Computed values

When grain boundary diffusion of Ga along the Σ5 (310)[001] symmetric tilt grain boundary in fcc Rh is calculated with PBEsol (remark: the same calculation in r2SCAN missed its lab check), the excess energy of Ga on a substitutional site over the most favorable Ga configuration there is 0.00 eV, the relative energy of the substitutional Ga–vacancy pair on Rh sites, referenced to the most stable Ga state there is 1.33 eV and the ΔE of the Ga interstitial or interstitialcy vs. the most stable Ga configuration there is 0.63 eV. When an O atom (bonded to 1 Ga and 2 Zn; to 1 Ga and 3 Zn without the defect; 3.33 Å from the defect) at interstitial H (charge -1; as a hydroxyl; nearest metals Zn at 2.5 Å, Ga at 2.6 Å, Ga at 2.6 Å, Zn at 2.7 Å and Zn at 2.9 Å) in amorphous Ga-Zn oxide (Ga:Zn = 1:1) is calculated with r2SCAN (remark: such values missed their lab check; a learned potential made the glass; metals trap two of the electrons), the ¹⁷O quadrupolar coupling constant C_Q is 4.55 MHz and the electric field gradient asymmetry parameter is 0.13. When a ferroelectric Pca2_1 Hf₀.₅Zr₀.₅O₂(001) film sandwiched between Mo(110) electrodes under short-circuit conditions (8 cation planes thick, ordered alloy, bcc Mo strained to fit the film, abrupt single-domain model, polarization counted from cubic fluorite, with Ti in place of the metal of the electrode's first plane at its top interface, polarized away from the top interface, at the interface that the polarization points away from) is calculated with r2SCAN+rVV10 (remark: not checked against measurements), the number of contacts per unit area between film O and electrode Ti atoms is 22.7 per nm², the minimum distance between O in the film and Ti in the electrode is 2.00 Å, the ⟨d⟩ of O(film)–Ti(electrode) contacts is 2.13 Å, the number of contacts per unit area between film Zr and electrode Ti atoms is 13.9 per nm², the minimum distance between Zr in the film and Ti in the electrode is 2.97 Å and the ⟨d⟩ of Zr(film)–Ti(electrode) contacts is 3.49 Å. When the reaction Sc(Me-amd)Cp2(g) + 3 [AlCl3]2(g) + 8 H2(g) → Al3Sc(s) + Al(Me-amd)Cl2(g) + 2 AlCp(g) + 16 HCl(g) (Me-amd: N,N'-dimethylacetamidinate) is calculated with CCSD(T) with measured sublimation enthalpies and rev-vdW-DF2's formation energy of the solid, the enthalpy of reaction at 298 K is 23.08 eV. When the recoil ejection of GeH2SiF3 from the surface of Si0.5Ge0.5(100)-(2×1), with one H on each dimer atom, then modified (added HF: 4.9 per nm²) (kick along the outward normal to the group GeH2SiF3 as a whole, which has 1 Ge-Si bond to the surface and whose Ge lies 1.66 Å below the highest atom, 1.22 nm² cell at 0 K, one trajectory after a recoil of 4.507 eV) is calculated with r2SCAN molecular dynamics (remark: may be off, as the trajectory didn't conserve energy well), the kinetic energy of the GeH₂SiF₃ centre-of-mass motion normal to the surface after 22.3 fs is 3.93 eV, the kinetic energy of the GeH₂SiF₃ centre-of-mass motion normal to the surface after 47.8 fs is 2.99 eV, the kinetic energy of the GeH₂SiF₃ centre-of-mass motion normal to the surface after 76.3 fs is 2.07 eV, the kinetic energy of the GeH₂SiF₃ centre-of-mass motion normal to the surface after 110.8 fs is 1.24 eV, the kinetic energy of the GeH₂SiF₃ centre-of-mass motion normal to the surface after 161.8 fs is 0.47 eV and the kinetic energy of the GeH₂SiF₃ centre-of-mass motion normal to the surface after 404.8 fs is 0.00 eV. We ran r2SCAN+rVV10 on a surface O atom (bonded to Ga and 2 Zn; 2.8 Å below the adsorbate-free surface's top heavy atom) beside intact adsorbed (3-dimethylaminopropyl)dimethylindium on InGaZnO₄ (amorphous, 6.9 surface OH per nm²) (adsorbate coverage of 0.86 per nm²) (remark: one small patch, and a learned potential made the glass; the surface is metastable, as it has a lower form; partly dissociated, with a bond stretched by over 18%; a bond of the surface opens) and found that its length of the O–Ga bond is 1.79 Å, its distance from O to its nearest bonded Zn neighbour is 1.85 Å and its d_max(O–Zn) is 1.91 Å. When an N vacancy near the interface of Al2O3 on Al0.25Ga0.75N(0001) (0.9 Å into the Al0.25Ga0.75N from interface 2, the N face, (000-1), of Al0.25Ga0.75N against Al2O3, at a site bonded to 1 Al + 3 Ga) is calculated with HSE06 (remark: one site in one model; this method missed its lab check), the thermodynamic charge transition level ε(+1/0) referenced to the Al₀.₂₅Ga₀.₇₅N valence band maximum is 3.66 eV, the conduction band minimum of Al₀.₂₅Ga₀.₇₅N minus the (+1/0) charge transition level is 0.06 eV, the thermodynamic transition level ε(+1/0) relative to the valence band maximum of amorphous Al₂O₃ is 4.69 eV and the E_CBM(a-Al₂O₃) − ε(+1/0) is 0.75 eV. When an O atom (bonded to 1 In and 2 Ga; 2.87 Å from the defect) at an O vacancy holding one H (charge +1; as H on metal; the missing O was bonded to 1 In, 1 Ga and 1 Zn; nearest metals Ga at 1.9 Å, In at 2.1 Å, Zn at 2.2 Å, Ga at 3.5 Å and Zn at 3.6 Å) in amorphous indium gallium zinc oxide with an atomic ratio of In:Ga:Zn = 1:4:1 is calculated with r2SCAN (remark: such values missed their lab check; a learned potential made the glass), the ¹⁷O quadrupolar coupling constant C_Q is 6.76 MHz and the electric field gradient asymmetry parameter is 0.17. When an MFM capacitor at 0 V (ferroelectric: Pca21 Hf₀.₅Zr₀.₅O₂ (001), both electrodes: Ni (001)) (single-domain ordered-alloy film of 10 cation layers, abrupt interfaces, fcc-Ni coherently strained to the film, cubic fluorite as the polarization reference) is calculated with RPBE on r2SCAN+rVV10 geometries (remark: not checked against measurements), the out-of-plane electric field Ez inside the film (negative if antiparallel to P) is 2.1 MV/cm. When the aqueous cleavage of the Si-Si bond of SiF3-SiH2CH3 (a cluster model of carbon-doped silicon) by water (3 further explicit waters, in pure water, associative path) is calculated with ωB97M-V/SMD//B3LYP-D4 (remark: this method missed its lab check), the ΔEel(separated reactants → reactant complex) is -24.7 kJ/mol, the ΔE_elec of TS1 (Si-O formation) vs. separated reactants is -20.8 kJ/mol, the electronic energy change from the separated reactants to the first intermediate (adduct) is -26.2 kJ/mol, the relative electronic energy of TS2 (Si–O bond forming, separated reactants = 0) is -7.0 kJ/mol, the electronic energy ΔE of intermediate 2 (adduct) referenced to the free reactants is -17.3 kJ/mol and the electronic energy of the third transition state relative to the separated reactants (Si-Si breaks and H transfer) is 88.6 kJ/mol. When gaseous BH2(AsH3) (name: (arsine)dihydridoboron) is calculated with G0W0@ωB97X-D3(BJ)//ωB97X-D3(BJ) (remark: not checked against measurements), the vertical ionization energy from occupied level 1 (counted from the HOMO, degenerate levels as one) is 6.8 eV, the vertical ionization energy from occupied level 2 (counted from the HOMO, degenerate levels as one) is 11.8 eV, the vertical ionization energy from occupied level 3 (counted from the HOMO, degenerate levels as one) is 12.1 eV, the vertical ionization energy from occupied level 4 (counted from the HOMO, degenerate levels as one) is 13.9 eV, the vertical ionization energy from occupied level 5 (counted from the HOMO, degenerate levels as one) is 14.3 eV and the vertical ionization energy from occupied level 6 (counted from the HOMO, degenerate levels as one) is 14.6 eV. When the gas-phase dissociation SeCl(NiPr2) → SeCl + NiPr2 is calculated with B2GP-PLYP-D3(BJ)//ωB97X-D3(BJ) (remark: not checked against measurements), the BDE at 0 K is 2.38 eV. When the etch step (*O)SiF3 + HF(g) + NH3(g) → *OH + NH3(g) + SiF4(g) (HF breaking the last Si-O back bond, with NH3 as the proton's relay; once the site has reacted with 2 HF) on OH-covered SiO₂ (101) surface (α-cristobalite model) with 4.9 (Si-O)3Si-OH groups per nm² (1.63 nm² surface cell) is calculated with ωB97M-V//r2SCAN+rVV10 (remark: r2SCAN+rVV10 missed its lab check on barriers; a higher saddle may lie on the way; a lower path may exist), the activation energy Ea, referenced to the adsorbed state is 0.89 eV, the transition-state energy relative to the separated reactants is -0.81 eV, the ETS − E_intermediate for the reverse step is 0.54 eV and the overall barrier including desorption (largest rise from any state to a later one) is 1.60 eV. We ran DLPNO-CCSD(T)/CBS//B3LYP-D4 plus ωB97M-V/SMD solvation on the cleavage of the Si–O bond by H₃PO₄ in water for the Si(OH)F₂-OSiH₃ cluster model of SiO₂ (no extra explicit H2O, [etchant] = 1 M, associative mechanism) (remark: this method missed its lab check) and found that its Δ‡G at 25 °C (greatest increase from the reactants or any preceding local minimum) is 62.8 kJ/mol and its per-bond log10 TST rate (rate in s⁻¹) for 1 M etchant at T = 25 °C is 1.8. We ran ωB97M-V/SMD//B3LYP-D4 on the aqueous oxidation of the Si-H bond of Si(CH3)3-H (a cluster model of hydrogen-rich SiC or SiCO) by H2O2 (3 additional explicit water molecules, 1 M etchant, single-step oxidation) (remark: this method missed its lab check) and found that its G(reactant complex) − G(separated reactants) at 25 °C is 27.6 kJ/mol and its G_rel of the product complex (25 °C, reference: infinitely separated reactants) is -419.5 kJ/mol. When the SiH₂Cl₂* → SiH₂Cl* + Cl* step on Si-terminated NiSi₂(111) at a PF₃ precoverage of 1.7 nm⁻² (surface cell area 1.15 nm²) is calculated with optB88-vdW//rev-vdW-DF2 (remark: the same calculation in rev-vdW-DF2 missed its lab check on clean surfaces' barriers; an adsorbed state may be short-lived; only an estimate, as no saddle converged), the forward barrier Ea,fwd, referenced to the adsorbed reactant is 0.51 eV and the Ea,rev (from separately adsorbed products) is 1.53 eV. When an O atom (bonded to 3 In at 2.08 to 2.13 Å) in amorphous indium gallium zinc oxide with an atomic ratio of In:Ga:Zn = 4:1:1 (defect-free, melt-quenched sample 5) is calculated with r2SCAN (remark: such values missed their lab check; a learned potential made the glass), the ¹⁷O quadrupolar coupling constant C_Q is 4.46 MHz and the electric field gradient asymmetry parameter is 0.60. When He at a vacancy trap site in Ti (P6₃/mmc) is calculated with r2SCAN+rVV10 on rescaled r2SCAN geometries (remark: not checked against measurements), the base-10 logarithm of the number of vacancies per host atom needed to bind half of the helium atoms at 100 °C is -19.2, the base-10 logarithm of the number of vacancies per host atom needed to bind half of the helium atoms at 400 °C is -11.3 and the base-10 logarithm of the number of vacancies per host atom needed to bind half of the helium atoms at 800 °C is -7.5. We ran DD-r2SCAN on a zirconium atom occupying a gallium lattice site adjacent to an oxygen-site vacancy in β-Ga₂O₃ (on the 6-fold O-coordinated Ga site (mean Ga–O 2.00 Å) and the 4-fold Ga-coordinated O site (mean O–Ga 2.01 Å), magnetic moment 1 μB in the +2 charge state and 0 μB in the +1 state, metastable configuration for charges +2 and +1) (remark: one charge is never the lowest (negative U); the pair isn't bound at some charges) and found that its ΔQ (+2/+1) is 3.53 amu^½ Å and its maximum atomic displacement between charge states +2 and +1 is 0.32 Å. We ran rev-vdW-DF2 on HCOO adsorbed on Mo(110) precovered with 10.7 CO per nm² (1.12 nm² cell) and found that its minimum adsorbate–surface O–Mo distance is 2.09 Å, its O–C bond length in the adsorbate is 1.27 Å and its C–H bond length in the adsorbate is 1.10 Å. When an O vacancy in the near-interface region of amorphous Al₂O₃ on (001)-oriented bixbyite In₂O₃ (distance into bixbyite In₂O₃ from interface 2: 2.5 Å, site with 4 In bonds) is calculated with HSE06 (remark: one site in one model; one charge is only metastable; this method missed its lab check), the EV-referenced ε(+2/+1) of bixbyite In₂O₃ is 2.74 eV, the transition level below conduction band of bixbyite In2O3 (+2/+1) is -0.14 eV, the thermodynamic transition level ε(+2/+1) relative to the valence band maximum of amorphous Al₂O₃ is 2.30 eV, the E_CBM(a-Al₂O₃) − ε(+2/+1) is 3.14 eV, the EV-referenced ε(+1/0) of bixbyite In₂O₃ is 2.80 eV and the transition level below conduction band of bixbyite In2O3 (+1/0) is -0.20 eV. When a hydroxyl's O at interstitial H (charge -1; with two electrons trapped on metals) in amorphous In-Zn oxide (In:Zn = 1:1) is calculated with HSE06 on r2SCAN geometries (remark: such values missed their lab check; a learned potential made the glass; most sites may ionize in a larger cell; some sites aren't minima in HSE06; most sites include a lasting rearrangement of the glass; most sites are probably less stable than at charge +1), the ¹⁷O NMR quadrupolar coupling magnitude abs(C_Q), averaged over 30 sites is 5.31 MHz, the unsigned ¹⁷O QCC (C_Q), min. over 30 sites is 2.64 MHz, the highest absolute value of C_Q(¹⁷O) across 30 sites is 7.23 MHz, the ¹⁷O NQCC (C_Q) magnitude scatter (1σ, N = 30 sites) is 1.18 MHz, the mean absolute value of C_Q(O-17) over the 4 sites bonded to 2 In is 6.32 MHz and the ¹⁷O NMR quadrupolar coupling magnitude abs(C_Q), averaged over the 8 sites with 2 O–In and 1 O–Zn bonds each is 4.73 MHz. We ran HSE06 on N on O's site next to a vacancy of O in cubic Y2O3 (Ia-3) (charge +2, spin 1/2, about C1 symmetry) and found that its total net spin on nitrogen atoms is 0.87 electrons, its total net spin on oxygen atoms is 0.09 electrons and its total net spin on yttrium atoms is 0.04 electrons. When a perfect crystal of fcc Cu (0 K tension perpendicular to (111̄), fixed in-plane lattice, zero shear, smallest oriented cell, no slip possible) is calculated with r2SCAN, the σ̄_lat at peak normal stress, tension positive is 9.3 GPa. We ran r2SCAN+rVV10 on wurtzite BeO doped with 25% Mg on the cation sites (zero stress, one Be₃₆Mg₁₂O₄₈ SQS supercell, coherent switching path through the planar layered-hexagonal structure) and found that its Ps = ΔP/2 along the c axis is 105.4 μC cm⁻², its mean displacement of the anion sublattice relative to the cation sublattice is 1.041 Å and its anion effective charge Z_eff averaged over its displacement is -1.99 e. When SiBr2N(CH3)2 adsorbed on Si/Ti-terminated C54-TiSi2(131) (axes a < b < c) is calculated with optB88-vdW//rev-vdW-DF2 (remark: the same calculation in rev-vdW-DF2 missed its lab check; a bond is so stretched that an adsorbate may be little more than its pieces; some starts fell apart, so it may be short-lived), the formation energy, gas references CH₄, NH₃, SiH₄, HBr and H₂ is -2.74 eV. We ran HSE06 on r2SCAN geometries on Mg on Si's site at the Si core of the Lomer edge dislocation in SiC (F-43m) (Burgers vector 1/2⟨110⟩, line along ⟨110⟩, glide plane (001), core structure: 5/7 ring, one defect per 12.3 Å of line) (remark: not checked against measurements; the crystal between the cell's cores is strongly sheared) and found that its Fermi level above the bulk VBM at which the defect in the bulk changes between charge states -1 and -2 is 1.29 eV. When MoOBr4 adsorbed on Si-terminated Mo5Si3(110) is calculated with r2SCAN+rVV10//rev-vdW-DF2 (remark: the same calculation in rev-vdW-DF2 missed its lab check), the energy of adsorption (negative = exothermic) is -4.22 eV and the energy of formation from Mo(s), HBr(g), H₂O(g) and H₂(g) is -5.17 eV. We ran PBEsol on wurtzite ZnO doped with 25% Ca on the cation sites ((0001) film under 0% biaxial strain, one quasirandom Zn₃₆Ca₁₂O₄₈ supercell, lowest of the unconstrained polarization-reversal paths found, 48 f.u. reversed) (remark: not checked against measurements) and found that its polarisation switching barrier is 40.3 meV per formula unit. When SiH₃SiHSiH₃* dissociation into SiH₃SiH* + SiH₃* on ScSi(010) with a mixed Sc/Si termination (c < a < b) is calculated with optB88-vdW//rev-vdW-DF2 (remark: the same calculation in rev-vdW-DF2 missed its lab check), the forward barrier Ea,fwd, referenced to the adsorbed reactant is 0.42 eV. When 4H-SiC (P63mc) with a substitutional Tl concentration of 1.3×10²¹/cm³ (2.78% of C lattice sites) (neutral dopants periodically arranged on hexagonal sites (4 Si neighbors, symmetry 3m), undoped lattice constants from r2SCAN, SOC omitted) is calculated with HSE06 on r2SCAN geometries (remark: not checked against measurements; another form is close in energy, and other methods may prefer it), the calculated mean energy of the minority-spin Tl p level in the gap above the valence band edge is 1.50 eV, the calculated onset of the minority-spin Tl p-derived gap state above the VBM is 1.36 eV, the calculated top of the minority-spin Tl p impurity band in the band gap, measured from the valence band maximum is 1.58 eV, the filling of the minority-spin Tl p level in the gap is 100 % and the Tl projection of the minority-spin Tl p-like in-gap band is 33 %. When AlAs (F4̄3m) (under uniaxial compression along [111], all other stress components relaxed) is calculated with r2SCAN, the (V − V0)/V0 at 12% strain in compression is -6.9 %, the (V − V0)/V0 at 14% strain in compression is -8.0 %, the (V − V0)/V0 at 16% strain in compression is -9.1 % and the (V − V0)/V0 at 18% strain in compression is -10.3 %.